compound	functional	remark	segregation energy from the energetically most favorable site in bulk molybdenum (negative if exothermic) [eV]
W diffusion along the Σ5 (310)[001] symmetric tilt grain boundary in bcc Mo	RPBE	the same calculation in r2SCAN missed its lab check	0.00